DFT results

Compound  System  Theory  Remark  Momentum-transfer cross section at 100 eV [Å²]  Momentum-transfer cross section at 300 eV [Å²]  Momentum-transfer cross section at 1000 eV [Å²]  Momentum-transfer cross section at 3000 eV [Å²]
an isolated pair of neutral Na and I atoms  lowest electronic state found, classical scattering by the repulsive part of the potential, by centre-of-mass energy  scalar-relativistic Hartree-Fock  not checked against measurements  3.78  2.25  1.12  0.522